Relaxed structures from a DFT study of an N dangling bond (backed by three Ga) near the interface of HfO2 on GaN(0001)

They can include metastable forms and reference structures, such as a clean host or a free molecule. Learned potentials proposed many of the starting structures, and made any amorphous part.

A reaction's end (Ga75H5Hf36N75O73, net moment 1 μB), relaxed in r2SCAN:
264
Lattice="11.4785 0 0 -0.4415 11.47 0 0.3635 -0.1144 23.3649" pbc="T T T"
N 6.72 0.368 0.072
N 8.977 2.55 0.057
N 5.797 3.287 0.055
N 2.604 3.907 0.125
N 11.001 4.67 0.142
N 4.912 6.321 0.085
N 1.855 6.952 0.103
N 10.253 7.823 0.115
N 0.557 1.5 0.18
N 7.003 8.589 0.193
N 4.193 9.279 0.24
N 8.015 5.584 0.26
N 1.04 10.018 0.305
N 9.328 10.855 0.316
N 3.664 0.879 0.36
Ga 4.404 4.506 0.7
Ga 8.809 9.022 0.739
Ga 8.493 0.791 0.752
Ga 10.744 2.851 0.821
Ga 7.564 3.724 0.751
Ga 1.297 5.198 0.774
Ga 9.835 6.048 0.819
Ga 0.545 8.212 0.827
Ga 5.868 10.028 0.845
Ga 2.859 10.514 0.814
Ga 5.389 1.551 0.87
Ga 2.252 2.123 0.856
Ga 6.633 6.819 0.917
Ga 3.567 7.523 0.874
Ga -0.336 11.292 0.927
N 8.481 0.71 2.731
N 7.587 3.759 2.732
N 4.462 4.518 2.703
N 1.373 5.258 2.747
N 8.891 9.076 2.732
N 5.384 1.483 2.8
N 2.276 2.193 2.803
N 10.692 2.946 2.782
N 9.787 6.041 2.774
N 6.675 6.805 2.83
N 3.586 7.559 2.809
N 0.517 8.298 2.775
N 5.838 9.924 2.8
N 2.739 10.602 2.779
N -0.356 11.341 2.843
Ga 6.728 0.223 3.421
Ga 3.615 0.925 3.405
Ga 0.517 1.677 3.439
Ga 8.912 2.482 3.394
Ga 5.81 3.281 3.38
Ga 2.71 3.994 3.38
Ga 11.101 4.746 3.403
Ga 8.025 5.532 3.414
Ga 4.904 6.277 3.418
Ga 1.823 7.026 3.429
Ga 10.215 7.827 3.41
Ga 7.138 8.611 3.412
Ga 4.073 9.354 3.409
Ga 0.986 10.075 3.433
Ga 9.324 10.861 3.394
N 5.816 3.27 5.337
N 2.717 4.02 5.346
N 6.715 0.199 5.364
N 3.612 0.947 5.354
N 0.509 1.714 5.384
N 8.91 2.487 5.361
N 11.104 4.777 5.368
N 8.022 5.552 5.369
N 4.922 6.312 5.366
N 1.829 7.064 5.381
N 10.221 7.841 5.369
N 7.141 8.606 5.367
N 4.058 9.359 5.364
N 0.962 10.113 5.382
N 9.337 10.885 5.353
Ga 8.477 0.699 6.003
Ga 5.384 1.474 5.96
Ga 2.285 2.228 5.973
Ga 10.672 3 6.018
Ga 7.584 3.765 5.985
Ga 4.484 4.531 5.981
Ga 1.389 5.283 6.01
Ga 9.788 6.059 6.012
Ga 6.689 6.829 6.002
Ga 3.598 7.585 6.006
Ga 0.504 8.336 6.022
Ga 8.9 9.114 6.022
Ga 5.82 9.882 5.996
Ga 2.733 10.633 5.993
Ga 11.103 11.395 5.992
N 5.394 1.471 7.899
N 2.289 2.247 7.92
N 7.593 3.776 7.938
N 4.495 4.548 7.926
N 5.812 9.887 7.945
N 2.726 10.651 7.939
N 11.104 11.428 7.943
N 8.48 0.699 7.957
N 10.681 3.024 7.994
N 1.39 5.308 7.976
N 9.784 6.077 7.974
N 6.683 6.85 7.964
N 3.588 7.601 7.965
N 0.495 8.357 7.98
N 8.902 9.132 7.979
Ga 3.63 0.978 8.527
Ga 5.813 3.252 8.524
Ga 2.736 4.026 8.547
Ga 6.702 0.195 8.573
Ga 0.541 1.727 8.585
Ga 8.902 2.483 8.569
Ga 11.104 4.825 8.636
Ga 8.009 5.573 8.579
Ga 4.914 6.331 8.595
Ga 1.828 7.097 8.612
Ga 10.203 7.859 8.647
Ga 7.135 8.64 8.63
Ga 4.053 9.387 8.592
Ga 0.949 10.161 8.562
Ga 9.364 10.905 8.636
N 6.712 0.194 10.517
N 3.655 0.999 10.451
N 8.901 2.478 10.54
N 5.817 3.246 10.45
N 2.768 4.034 10.485
N 7.982 5.582 10.528
N 4.038 9.408 10.546
N 0.942 10.194 10.496
N 0.572 1.756 10.556
N 11.113 4.856 10.648
N 4.885 6.347 10.561
N 1.804 7.114 10.597
N 10.191 7.873 10.608
N 7.125 8.671 10.582
N 9.389 10.924 10.6
Ga 7.552 3.777 11.034
Ga 5.409 1.482 11.147
Ga 2.377 2.257 11.112
Ga 10.683 3.025 11.054
Ga 4.533 4.521 11.122
Ga 6.673 6.892 11.143
Ga 0.472 8.449 11.122
Ga 2.715 10.71 11.077
Ga 8.454 0.665 11.151
Ga 1.476 5.278 11.15
Ga 3.574 7.651 11.194
Ga 11.587 -0.023 11.255
Ga 9.703 6.114 11.3
Ga 8.883 9.153 11.348
Ga 5.78 9.935 11.256
O 10.613 2.836 12.905
O 7.513 3.692 12.899
O 4.822 4.257 12.948
H 8.852 9.256 12.898
O 2.5 11.051 12.853
O 5.407 1.279 12.953
O 2.514 2.394 12.996
O 2.084 5.309 12.958
O 6.404 6.935 12.983
O 0.625 8.672 12.994
O 0.331 0.117 13.127
O 8.333 0.635 13.066
O 9.224 6.263 13.066
O 3.393 7.902 13.078
O 5.643 9.95 13.112
Hf 8.828 2.503 13.877
Hf 1.543 7.1 13.897
Hf 0.713 1.981 13.966
Hf 3.927 0.859 14.136
Hf 6.483 5.134 14.072
Hf 5.132 8.067 14.195
Hf 1.22 10.246 14.339
Hf 3.384 4.421 14.356
O 4.725 6.069 14.616
Hf 6.869 11.131 14.579
O 11.439 6.038 14.665
O 8.951 4.164 15.013
Hf 9.428 6.252 15.008
O 6.791 9.061 14.982
O 1.895 0.869 15.148
O 1.485 3.477 15.174
O 3.083 10.493 15.154
O 10.47 1.905 15.342
O 3.992 2.581 15.388
O 2.427 6.007 15.438
O 5.576 0.417 15.531
O 7.753 1.74 15.458
O 1.416 8.349 15.485
O 7.432 6.37 15.56
O 6.042 4.138 15.754
O 11.322 10.248 15.808
O 8.52 10.784 15.874
O 4.263 8.423 16.129
O 9.681 8.011 16.222
Hf 0.703 5.021 16.316
Hf 10.67 0.251 16.668
Hf 6.044 2.254 16.679
Hf 7.809 8.898 16.661
O 9.978 5.332 16.846
Hf 4.185 10.446 16.849
Hf 9.392 3.229 16.862
Hf 2.556 2.275 16.959
Hf 2.968 7.185 17.062
Hf -0.025 8.67 17.175
O 6.201 10.176 17.167
O 2.443 4.4 17.307
O 4.644 5.911 17.307
Hf 6.668 5.491 17.403
O 0.868 1.286 17.539
O 0.7 6.658 17.526
O 7.56 3.492 17.558
O 11.39 3.708 17.634
O 3.541 0.591 17.662
O 6.913 7.514 17.896
O 2.004 8.965 17.904
O 9.801 1.552 17.976
O 4.502 2.909 17.982
O 10.599 10.285 18.199
O 6.086 0.955 18.333
O 8.152 9.597 18.669
Hf 3.833 4.733 18.783
O 8.439 5.806 18.84
Hf 10.417 5.672 18.883
O 4.348 9.926 18.86
O 3.034 6.719 19.101
O 10.367 7.713 19.149
Hf 11.586 2.299 19.16
O 5.876 4.899 19.236
Hf 6.311 10.607 19.186
O 2.4 2.852 19.303
Hf 4.26 1.271 19.583
O 10.188 3.771 19.709
Hf 7.918 7.612 19.699
Hf 2.734 9.175 19.768
Hf 9.547 10.5 19.949
O 10.877 0.774 20.302
O 2.156 10.945 20.301
O 8.221 0.171 20.415
O 6.404 8.935 20.426
O 5.544 2.598 20.635
O 1.31 5.161 20.736
O 5.607 0.134 20.755
O 1.286 8.02 20.842
O 3.916 4.829 20.963
Hf 6.212 4.467 21.14
O 10.1 5.944 21.11
O 3.928 8.095 21.128
O 8.987 8.786 21.052
O 6.896 6.497 21.159
O 0.395 2.755 21.317
O 7.977 3.487 21.283
Hf 2.595 6.541 21.295
Hf 10.791 7.931 21.322
O 11.131 10.054 21.25
Hf 1.149 0.512 21.351
O 3.022 1.606 21.396
Hf 2.306 3.467 21.412
Hf 7.018 1.366 21.501
Hf 10.076 3.927 21.686
Hf 5.743 8.033 22.034
H 8.304 5.708 22.632
H 3.972 0.845 22.702
H 1.346 9.83 22.652
H 9.819 10.708 22.67

A reaction's end (Ga75H5Hf36N75O73, net moment 1 μB), relaxed in r2SCAN:
264
Lattice="11.4785 0 0 -0.4415 11.47 0 0.3635 -0.1144 23.3649" pbc="T T T"
N 6.708 0.394 0.065
N 8.948 2.579 0.067
N 5.782 3.338 0.058
N 2.57 3.95 0.11
N 10.977 4.706 0.142
N 4.907 6.339 0.101
N 1.831 6.997 0.109
N 10.242 7.855 0.094
N 0.991 10.225 0.093
N 0.536 1.563 0.188
N 6.997 8.614 0.203
N 8.01 5.616 0.266
N 4.17 9.283 0.278
N 9.318 10.901 0.328
N 3.634 0.934 0.511
Ga 4.377 4.533 0.707
Ga 0.553 8.402 0.691
Ga 8.809 9.057 0.725
Ga 8.473 0.822 0.77
Ga 5.386 1.597 0.841
Ga 10.724 2.89 0.822
Ga 7.547 3.764 0.767
Ga 1.262 5.242 0.782
Ga 9.834 6.091 0.822
Ga 5.842 10.052 0.849
Ga 2.78 10.539 0.777
Ga 2.215 2.178 0.874
Ga 6.629 6.839 0.939
Ga 3.555 7.545 0.886
Ga -0.345 11.354 0.981
N 8.463 0.744 2.743
N 7.571 3.796 2.743
N 4.442 4.549 2.709
N 0.51 8.37 2.699
N 8.878 9.115 2.725
N 5.374 1.518 2.79
N 2.253 2.241 2.826
N 10.669 2.986 2.788
N 1.353 5.298 2.75
N 9.774 6.083 2.776
N 6.662 6.835 2.845
N 3.571 7.584 2.818
N 5.827 9.955 2.803
N 2.721 10.637 2.772
N -0.38 11.391 2.881
Ga 6.708 0.254 3.424
Ga 3.599 0.962 3.394
Ga 8.895 2.516 3.405
Ga 5.793 3.314 3.384
Ga 2.691 4.04 3.393
Ga 11.082 4.783 3.408
Ga 8.017 5.568 3.424
Ga 4.886 6.306 3.427
Ga 1.791 7.081 3.398
Ga 10.222 7.875 3.38
Ga 7.129 8.644 3.413
Ga 4.057 9.386 3.396
Ga 0.97 10.114 3.429
Ga 9.302 10.894 3.408
Ga 0.495 1.727 3.459
N 5.803 3.294 5.342
N 6.7 0.225 5.368
N 3.598 0.975 5.351
N 0.493 1.745 5.401
N 8.896 2.512 5.371
N 2.703 4.05 5.357
N 11.089 4.803 5.374
N 8.011 5.578 5.377
N 4.909 6.337 5.374
N 1.808 7.096 5.364
N 10.214 7.871 5.354
N 7.13 8.632 5.37
N 4.044 9.386 5.358
N 0.948 10.141 5.383
N 9.321 10.911 5.365
Ga 8.46 0.724 6.012
Ga 5.368 1.497 5.964
Ga 2.273 2.254 5.977
Ga 10.656 3.028 6.03
Ga 7.572 3.79 5.992
Ga 4.472 4.556 5.988
Ga 1.374 5.316 6.008
Ga 9.778 6.091 6.01
Ga 6.677 6.855 6.007
Ga 3.578 7.611 5.997
Ga 0.49 8.365 6.022
Ga 8.891 9.135 6.022
Ga 5.805 9.906 5.996
Ga 2.72 10.659 5.991
Ga 11.09 11.421 5.998
N 5.382 1.486 7.906
N 2.277 2.261 7.925
N 7.584 3.79 7.945
N 4.486 4.562 7.932
N 5.801 9.903 7.948
N 2.714 10.667 7.942
N 11.534 -0.026 7.952
N 8.467 0.715 7.967
N 10.669 3.039 8.006
N 1.378 5.324 7.978
N 9.774 6.094 7.977
N 6.674 6.865 7.969
N 3.575 7.617 7.961
N 0.483 8.373 7.982
N 8.892 9.147 7.982
Ga 3.616 0.992 8.534
Ga 5.805 3.266 8.53
Ga 2.725 4.039 8.547
Ga 6.689 0.208 8.581
Ga 0.53 1.742 8.595
Ga 8.891 2.497 8.582
Ga 11.092 4.839 8.641
Ga 8 5.587 8.585
Ga 4.902 6.347 8.593
Ga 1.816 7.112 8.612
Ga 7.125 8.655 8.633
Ga 4.041 9.401 8.592
Ga 0.938 10.174 8.568
Ga 9.352 10.919 8.643
Ga 10.193 7.873 8.653
N 6.7 0.2 10.527
N 3.641 1.005 10.459
N 5.814 3.252 10.456
N 2.762 4.035 10.486
N 7.976 5.585 10.537
N 4.028 9.413 10.549
N 0.932 10.193 10.505
N 0.564 1.759 10.572
N 8.893 2.481 10.555
N 4.877 6.354 10.562
N 1.796 7.115 10.598
N 10.182 7.876 10.616
N 7.115 8.678 10.586
N 9.377 10.93 10.61
N 11.102 4.856 10.657
Ga 2.368 2.264 11.128
Ga 10.674 3.026 11.075
Ga 7.547 3.78 11.052
Ga 4.527 4.526 11.117
Ga 1.467 5.277 11.144
Ga 6.665 6.896 11.141
Ga 0.464 8.446 11.132
Ga 2.705 10.715 11.082
Ga 8.442 0.669 11.167
Ga 5.396 1.49 11.153
Ga 3.564 7.655 11.195
Ga 11.578 -0.023 11.265
Ga 9.697 6.116 11.309
Ga 5.77 9.94 11.264
Ga 8.874 9.158 11.353
O 10.605 2.811 12.93
O 7.518 3.682 12.921
O 4.821 4.237 12.941
H 8.846 9.25 12.904
O 2.498 11.036 12.863
O 5.376 1.286 12.956
O 2.506 2.397 13.02
O 2.073 5.275 12.955
O 6.413 6.922 12.984
O 0.625 8.633 13.009
O 0.331 0.092 13.139
O 8.317 0.622 13.089
O 9.24 6.233 13.084
O 3.389 7.881 13.081
O 5.638 9.937 13.123
Hf 8.822 2.485 13.906
Hf 1.54 7.055 13.904
Hf 0.703 1.946 13.99
Hf 6.465 5.124 14.078
Hf 3.927 0.833 14.156
Hf 5.14 8.058 14.182
Hf 3.37 4.367 14.335
Hf 1.235 10.207 14.347
O 4.713 6.05 14.605
Hf 6.887 11.103 14.613
O 11.446 5.995 14.69
Hf 9.436 6.202 15.024
O 6.816 9.031 14.979
O 8.964 4.118 15.06
O 1.891 0.823 15.158
O 1.495 3.424 15.216
O 3.095 10.455 15.159
O 10.47 1.86 15.377
O 3.996 2.557 15.426
O 2.428 5.919 15.449
O 5.579 0.396 15.528
O 7.756 1.717 15.506
O 1.464 8.29 15.489
O 7.439 6.34 15.568
O 6.047 4.118 15.762
O -0.136 10.182 15.822
O 8.549 10.751 15.875
O 4.306 8.397 16.117
O 9.697 7.965 16.234
Hf 0.703 4.967 16.346
Hf 10.715 0.198 16.685
Hf 6.014 2.241 16.676
Hf 7.835 8.873 16.658
Hf 9.378 3.161 16.916
O 9.988 5.276 16.865
Hf 4.203 10.413 16.854
Hf 2.537 2.231 17.003
Hf 2.985 7.168 17.007
Hf -0.009 8.61 17.203
O 6.232 10.178 17.152
O 4.643 5.864 17.293
O 2.4 4.337 17.418
Hf 6.674 5.471 17.413
O 0.723 6.618 17.524
O 3.584 0.565 17.636
O 0.857 1.237 17.551
O 7.545 3.468 17.582
O 11.388 3.637 17.652
O 6.902 7.514 17.89
O 2.06 8.929 17.864
O 9.823 1.457 18.057
O 4.465 2.894 18.057
O 10.631 10.23 18.214
O 6.108 0.953 18.32
O 8.192 9.599 18.67
Hf 3.82 4.779 18.81
O 8.431 5.808 18.835
Hf 10.405 5.622 18.883
O 4.398 9.902 18.871
O 3.09 6.771 19.061
O 10.41 7.664 19.123
Hf 11.562 2.265 19.205
O 5.872 4.913 19.249
Hf 6.37 10.61 19.174
O 2.298 2.574 19.355
Hf 4.3 1.262 19.561
O 10.082 3.701 19.66
Hf 7.911 7.615 19.692
Hf 2.813 9.025 19.727
Hf 9.621 10.508 19.966
O 2.07 10.817 20.092
O 8.338 0.2 20.431
O 11.322 0.621 20.369
O 6.419 8.946 20.44
O 5.542 2.575 20.648
O 1.474 5.061 20.567
O 5.707 0.145 20.702
O 1.325 7.914 20.828
O 3.947 4.734 20.982
O 9.013 8.759 21.006
O 10.134 5.885 21.081
O 3.993 7.917 21.122
Hf 6.165 4.459 21.156
O 6.918 6.488 21.174
O 0.288 2.897 21.286
O 7.938 3.449 21.274
Hf 10.815 7.862 21.302
O 11.129 9.892 21.261
Hf 2.247 3.32 21.427
Hf 2.616 6.457 21.369
O 3.009 1.423 21.464
Hf 7.072 1.39 21.494
H 3.815 10.582 21.514
Hf 1.421 -0.018 21.605
Hf 10.022 3.91 21.681
H 3.646 9.967 21.898
Hf 5.782 8.01 22.052
H 8.277 5.74 22.639
H 9.796 10.781 22.682

A reaction's end (Ga75H5Hf36N75O73, net moment 1 μB), relaxed in r2SCAN:
264
Lattice="11.4785 0 0 -0.4415 11.47 0 0.3635 -0.1144 23.3649" pbc="T T T"
N 6.707 0.437 0.059
N 8.946 2.615 0.074
N 5.768 3.413 0.054
N 2.554 4.002 0.088
N 10.963 4.736 0.131
N 4.886 6.403 0.089
N 1.814 7.042 0.094
N 10.241 7.881 0.083
N 0.973 10.279 0.121
N 0.56 1.602 0.173
N 6.956 8.634 0.153
N 4.042 9.455 0.245
N 7.999 5.651 0.264
N 9.3 10.937 0.297
N 3.644 1.023 0.38
Ga 4.358 4.587 0.71
Ga 0.541 8.444 0.705
Ga 8.801 9.085 0.698
Ga 8.473 0.868 0.783
Ga 10.724 2.928 0.824
Ga 7.54 3.802 0.779
Ga 1.242 5.282 0.778
Ga 9.823 6.115 0.823
Ga 3.519 7.595 0.847
Ga 5.841 10.109 0.783
Ga 5.382 1.663 0.852
Ga 2.218 2.25 0.902
Ga 2.674 10.721 0.911
Ga 6.619 6.859 0.963
Ga -0.38 11.411 0.98
N 8.446 0.778 2.74
N 7.56 3.833 2.744
N 4.426 4.598 2.705
N 1.341 5.344 2.742
N 0.494 8.416 2.699
N 8.854 9.152 2.696
N 5.787 9.989 2.733
N 5.362 1.565 2.785
N 2.247 2.286 2.832
N 10.662 3.021 2.786
N 9.762 6.118 2.771
N 6.648 6.874 2.849
N 3.564 7.655 2.771
N 2.695 10.705 2.827
N 11.077 11.434 2.876
Ga 6.686 0.286 3.41
Ga 3.597 1.03 3.436
Ga 8.885 2.551 3.411
Ga 5.782 3.359 3.393
Ga 2.678 4.089 3.404
Ga 11.073 4.821 3.413
Ga 8.009 5.603 3.433
Ga 4.864 6.357 3.423
Ga 1.781 7.128 3.391
Ga 10.201 7.912 3.377
Ga 7.105 8.69 3.402
Ga 4.038 9.436 3.417
Ga 9.283 10.927 3.41
Ga 0.485 1.766 3.471
Ga 0.935 10.156 3.456
N 5.792 3.326 5.345
N 10.2 7.902 5.347
N 6.685 0.249 5.354
N 3.59 1.013 5.373
N 0.485 1.774 5.407
N 8.886 2.54 5.371
N 2.692 4.083 5.361
N 11.08 4.833 5.373
N 8 5.608 5.379
N 4.893 6.372 5.366
N 1.801 7.13 5.354
N 7.114 8.668 5.355
N 4.033 9.42 5.362
N 0.933 10.174 5.396
N 9.309 10.939 5.362
Ga 11.515 -0.017 6.01
Ga 8.446 0.751 6.012
Ga 5.365 1.529 5.975
Ga 2.26 2.29 5.995
Ga 10.646 3.057 6.037
Ga 7.563 3.819 5.998
Ga 4.462 4.588 5.992
Ga 1.364 5.35 6.011
Ga 9.768 6.121 6.013
Ga 6.664 6.888 6.004
Ga 3.566 7.642 6.006
Ga 0.477 8.391 6.025
Ga 8.876 9.163 6.022
Ga 5.796 9.936 6.006
Ga 2.707 10.693 6.003
N 5.376 1.506 7.913
N 2.269 2.283 7.938
N 4.479 4.583 7.936
N 11.524 -0.004 7.962
N 8.455 0.734 7.968
N 10.661 3.058 8.01
N 7.575 3.81 7.95
N 1.37 5.345 7.98
N 9.766 6.115 7.978
N 6.664 6.888 7.968
N 3.566 7.638 7.966
N 0.473 8.392 7.984
N 8.879 9.166 7.982
N 5.792 9.924 7.953
N 2.706 10.689 7.95
Ga 3.611 1.014 8.542
Ga 5.798 3.286 8.537
Ga 6.681 0.228 8.59
Ga 0.522 1.763 8.606
Ga 8.884 2.515 8.585
Ga 2.718 4.062 8.553
Ga 11.084 4.857 8.644
Ga 7.992 5.606 8.583
Ga 4.896 6.366 8.597
Ga 1.807 7.13 8.616
Ga 7.115 8.673 8.639
Ga 4.033 9.42 8.597
Ga 0.929 10.192 8.57
Ga 9.341 10.937 8.643
Ga 10.182 7.892 8.652
N 6.692 0.209 10.537
N 3.641 1.016 10.47
N 5.809 3.261 10.465
N 2.76 4.045 10.493
N 7.973 5.594 10.537
N 0.927 10.202 10.509
N 0.561 1.769 10.586
N 8.89 2.488 10.562
N 4.874 6.362 10.568
N 1.791 7.122 10.607
N 10.175 7.888 10.616
N 7.107 8.686 10.597
N 4.022 9.424 10.555
N 9.371 10.937 10.611
N 11.099 4.863 10.662
Ga 7.545 3.79 11.049
Ga 2.368 2.275 11.133
Ga 10.669 3.035 11.083
Ga 4.524 4.536 11.125
Ga 1.461 5.282 11.148
Ga 6.663 6.899 11.142
Ga 0.457 8.452 11.128
Ga 2.7 10.725 11.081
Ga 8.436 0.674 11.163
Ga 5.393 1.5 11.169
Ga 3.56 7.663 11.189
Ga 11.571 -0.017 11.259
Ga 9.697 6.124 11.299
Ga 5.761 9.948 11.27
Ga 8.868 9.166 11.356
O 10.6 2.803 12.942
O 7.512 3.668 12.922
H 8.842 9.256 12.908
O 2.506 11.033 12.868
O 5.381 1.282 12.978
O 2.518 2.393 13.036
O 4.82 4.22 12.953
O 2.083 5.259 12.961
O 6.408 6.891 12.99
O 0.627 8.632 13.006
O 0.333 0.084 13.138
O 8.312 0.602 13.09
O 9.237 6.223 13.076
O 3.391 7.869 13.085
O 5.624 9.936 13.134
Hf 8.811 2.463 13.896
Hf 1.548 7.045 13.883
Hf 0.709 1.932 13.984
Hf 6.462 5.097 14.088
Hf 3.928 0.82 14.171
Hf 5.14 8.028 14.176
Hf 3.367 4.34 14.343
Hf 1.234 10.198 14.328
O 4.718 6.024 14.628
Hf 6.88 11.079 14.605
O 11.456 5.971 14.674
O 6.826 8.994 14.947
Hf 9.447 6.169 15.003
O 8.947 4.092 15.063
O 1.887 0.806 15.161
O 1.499 3.401 15.222
O 3.088 10.433 15.168
O 10.467 1.841 15.379
O 2.431 5.92 15.431
O 7.743 1.684 15.499
O 3.998 2.523 15.467
O 1.45 8.272 15.484
O 5.571 0.367 15.555
O 7.453 6.317 15.57
O 6.052 4.085 15.786
O -0.148 10.158 15.788
O 8.556 10.716 15.856
O 4.306 8.358 16.118
O 9.724 7.93 16.21
Hf 0.72 4.951 16.321
Hf 7.857 8.824 16.607
Hf 10.719 0.172 16.664
Hf 6.027 2.203 16.696
O 10.025 5.247 16.838
Hf 4.202 10.368 16.848
Hf 9.396 3.133 16.903
Hf 2.534 2.205 17.048
Hf 3.018 7.102 17.017
O 6.253 10.125 17.124
Hf 0.025 8.582 17.15
O 4.686 5.855 17.326
O 2.463 4.36 17.364
Hf 6.715 5.432 17.412
O 0.851 1.199 17.547
O 0.747 6.584 17.545
O 7.562 3.411 17.581
O 11.414 3.619 17.638
O 3.549 0.484 17.711
O 6.96 7.476 17.88
O 2.101 8.889 17.86
O 9.815 1.421 18.04
O 4.435 2.79 18.113
O 10.702 10.193 18.191
O 6.136 0.883 18.348
O 8.266 9.555 18.622
Hf 3.87 4.691 18.795
Hf 10.453 5.576 18.85
O 8.467 5.741 18.774
O 4.449 9.843 18.852
O 3.147 6.732 19.12
O 10.369 7.624 19.108
Hf 6.428 10.521 19.132
Hf 11.538 2.246 19.193
O 5.902 4.796 19.238
O 2.124 2.722 19.312
Hf 4.344 1.051 19.618
O 10.073 3.695 19.634
Hf 8.061 7.564 19.617
Hf 2.886 8.917 19.713
Hf 9.697 10.452 19.937
O 11.411 0.562 20.337
O 6.507 8.831 20.35
O 8.394 0.115 20.407
O 2.4 10.714 20.383
O 5.748 -0.021 20.743
O 5.558 2.433 20.692
O 1.38 5.129 20.714
O 1.378 7.882 20.81
O 3.926 4.673 20.942
O 9.074 8.741 21.009
Hf 6.181 4.306 21.146
O 10.085 5.884 21.052
O 7.005 6.371 21.124
O 7.951 3.342 21.243
O 4.05 7.998 21.215
O 11.227 9.842 21.215
O 2.965 1.482 21.319
O 11.685 2.863 21.288
Hf 10.871 7.813 21.306
Hf 2.152 3.344 21.415
Hf 2.68 6.429 21.386
Hf 7.129 1.275 21.464
Hf 1.455 -0.05 21.621
Hf 10 3.911 21.672
Hf 5.955 7.842 21.946
H 8.267 5.762 22.634
H 4.163 9.464 22.623
H 9.76 10.848 22.649
H 3.939 0.979 22.724
